According to r2SCAN, Si on Ga's site next to a vacancy of Zn in InGaZnO4 [P2/m] (Ga and Zn ordered in rows, charge -1, C1 symmetry, local vibrational mode: the 2nd highest of 4, mainly a stretch of O-Si) (remark: its lab check passed, but had no case like this) has a harmonic vibrational frequency of 870 cm⁻¹, a harmonic frequency with the defect's ²⁸Si replaced by ³⁰Si of 860 cm⁻¹ and an ω<sub>harm</sub> (¹⁶O→¹⁸O, one O at 1.65 Å from defect Si) of 846 cm⁻¹.